Simulation summary

1. bare TiN(100), surface Ti atom (bonded to 5 N, and to C of the adsorbate; 0.1 Å above the adsorbate-free surface's top heavy atom) beside the adsorbed product of the step AlMe2(OiPr) → AlMe(OiPr)* + Me*, coverage 0.86 per nm²: r²SCAN+rVV10 (remark: the program warned about the relaxation's electronic state; the product may have lower forms) shortest bond length Ti-N 2.08 Å, longest bond length Ti-N 2.28 Å, bond length Ti-C (to the adsorbate) 2.17 Å